According to r²SCAN, Sr4Ti5P2O9 in No. 127 (remark: the magnetic order is undecided) has a largest atomic magnetic moment of 0.22 μB, a magnetization of 0.03 T, a magnitude of the spin polarization at the Fermi level of 5 % and an E(lowest non-FM order) − E(FM) of 0.0 meV per magnetic atom.